First-principles data

PBEsol ΔSCF on r2SCAN+rVV10 geometries run on Ru(0001), with a full layer of H in fcc hollows, surface Ru atom (bonded to 2 H and 9 Ru, and to O of the adsorbate; level with the adsorbate-free surface's top heavy atom; one of 3 alike) beside reacted butanal (turned into C4H9O (with H from the slab, on Ru)), coverage 0.99 per nm² (remark: its lab check passed, but had no case like this; other products may be lower) finished: Ru 3d5/2 XPS peak position on a Fermi-referenced binding-energy scale calibrated with one measured line = 279.98 eV, Ru 3d5/2 BE shift from the substrate signal = -0.02 eV